First-principles data

Crystal  Space group  Case  Method  Remark  Result
Ba₂Pd₃P  Pmm2  -  DFT-HSE06  -  calculated electronic band gap 0.00 eV
Fr₃ScF₆  I4/m  -  BEEF-vdW  -  atomic volume 25.2 Å³/atom
Zn4Si  I-42m  -  DFT-PBEsol  -  atomic volume 16.6 Å³/atom
Na₂CdThTe₄  P2/m  -  DFT-PBEsol  doubtful  reciprocal of the direction-averaged inverse hole effective mass 0.616 m_e
LaBi₂As  C2/m  -  DFT (LDA)  -  atomic volume 27.0 Å³/atom
LiAgPb₂Cl₆  R3  -  SCAN  doubtful  reciprocal of the direction-averaged inverse hole effective mass 6.032 m_e
BeZnSn₂N₄  I-4  on the lattice of BeZnGe2N4  DFT-r2SCAN  -  calculated electronic band gap 1.40 eV
HfMo₂C₂N  P3m1  -  LDA (VWN)  -  DOS within ~0.2 eV of E_F 0.334 states/eV per atom
MgSbO₂F  P2₁/m  +2% uniaxial strain along [001]  BEEF-vdW  -  energy relative to the unstrained structure 1.134 meV per atom; uniaxial stress (tension positive) 1.312 GPa
WMo  C2/m  on the lattice of TaMo  DFT-PBEsol  -  DOS within ~0.2 eV of E_F 0.548 states/eV per atom; direction-averaged Drude plasma frequency 7.306 eV; product of resistivity and electron mean free path, averaged over directions 7.907 10⁻¹⁶ Ω m²
Ti3Ni  P4/mmm  -  MACE-MPA-0 (machine-learned potential)  -  lowest zone-center optical phonon frequency (negative if imaginary) 146.2 cm-1
Ti₆Ga₂C  P4/mmm  -  HSE12s  -  atomic volume 15.0 Å³/atom
BeHgS₂  P-4m2  -  DFT-PBEsol  -  reciprocal of the direction-averaged inverse hole effective mass 0.303 m_e; G_VRH 31.26 GPa; Hill-averaged Young's modulus 82.56 GPa; second-order elastic constant C11 119.8 GPa; second-order elastic constant C12 37.99 GPa
Ti₅Ir  Cmmm  -  DFT-PBEsol  -  atomic volume 15.5 Å³/atom
HfTaNi₄Si₄  Cmmm  at 10 GPa  PET-OMAD-S (machine-learned potential)  -  lowest zone-center optical phonon frequency (negative if imaginary) 93.35 cm-1
CaYPd₄Zn₂  P-6m2  -  DFT-r2SCAN  -  resistivity ρ at 300 K 12.1 μΩ-cm
SrCaRh3Mg  R3m  -  DFT-r2SCAN  -  crystallographic density D_x 6.611 g cm⁻³; mean nearest-neighbor separation 2.816 angstrom; average bond length from Ca to its 16 closest atoms 3.246 angstrom; average bond length from Sr to its 16 closest atoms 3.246 angstrom
HfZr₃Cu₂  P4mm  -  mBEEF  -  atomic volume 18.8 Å³/atom
L21 TiPd₂In  -  -  DFT-HSE06  without LO-TO splitting  maximum zone-center phonon frequency (no LO-TO splitting) 191 cm-1
CsKOsO4  I-4  -  DFT (LDA)  doubtful: it includes the strain energy of another functional's geometry  ΔH_f -1.54 eV/atom
Ba₂CrSbO₆  Fm-3m  +1.5% biaxial strain in the (111) plane  DFT-HSE06  -  atomic volume 13.3 Å³/atom
CdY₂PbO₆  R3  -  DFT (LDA)  -  atomic volume 13.7 Å³/atom
Mo2VSi3  Amm2  -  r2SCAN+SOC  -  ΔH_f -0.24 eV/atom
ScAuCo4  F-43m  -  DFT-PBEsol  -  ΔH_f -0.21 eV/atom